1. In$_{2}$O$_{3}$ (space group Pnma): HSE06 with spin–orbit coupling intrinsic carrier concentration at 900 K 3e+15 per cm³